## MgAl$_{2}$O$_{4}$ (amorphous), one Ne atom
r2SCAN+rVV10 results
remark: not checked against measurements; a learned potential made the glass
E$_{sol}$ (most stable site, vs. free gas, < 0 if bound, median of 5 cells): 0.27 eV
dissolution energy at the most favorable site including zero-point energy (referenced to the free gas, negative for binding, median across 5 cells): 0.30 eV

## Y$_{2}$Si$_{2}$O$_{7}$ (amorphous), one Kr atom
rev-vdW-DF2 on r2SCAN+rVV10 geometries results
remark: not checked against measurements; a learned potential made the glass
E$_{sol}$ (most stable site, vs. free gas, < 0 if bound, median of 5 cells): 0.91 eV

## HfO$_{2}$ (amorphous), one triplet O2 molecule
r2SCAN on r2SCAN+rVV10 geometries results
remark: not checked against measurements; a learned potential made the glass; the search can miss sites where the gas takes an electron or reacts; in some cells the gas is partly an ion, which semilocal DFT favours, or some of the gas's spin passes to the glass
E$_{sol}$ (most stable site, vs. free gas, < 0 if bound, median of 5 cells): 1.42 eV

## Sc$_{2}$O$_{3}$ (amorphous), one He atom
rev-vdW-DF2 on r2SCAN+rVV10 geometries results
remark: not checked against measurements; a learned potential made the glass
E$_{sol}$ (most stable site, vs. free gas, < 0 if bound, median of 5 cells): 0.51 eV